IrPt$_3$ (P4/mmm), sheared by +2.4% between the [100] and [001] axes | DFT-PBE | mean distance to the nearest neighbour 2.744 Å | shortest distance from Pt to its first shell of neighbours 2.728 Å | longest distance from Pt to its first shell of neighbours 2.867 Å